Calculated properties

crystal, system, method, remark, Ec − ε(+/-) [eV]
single Cl-for-O substitution in a low-density model of amorphous InGaZnO4 at 5.53 g/cm³, "at an O site originally bonded to Ga at 1.85 Å, Zn at 1.93 Å, In at 2.14 Å", HISS, "a learned potential made the glass; not checked against measurements; one site in one model; the ion has left its site, so it's more like an interstitial near a neutral vacancy; includes a lasting rearrangement of the glass", 0.04